Simulation summary

At the r2SCAN+rVV10 level, substitutional Nb on the Al site (Nb_Al) in ordered AlSb0.5As0.5 (P-4m2, #115) (an ordered alloy) shows a shortest Nb–As separation, defect charge +1 of 2.54 Å, a magnitude of the Nb displacement from its lattice site for defect charge +1 of 0.22 Å, a shortest Nb–As separation, defect charge 0 of 2.59 Å and a magnitude of the Nb displacement from its lattice site for defect charge 0 of 0.13 Å.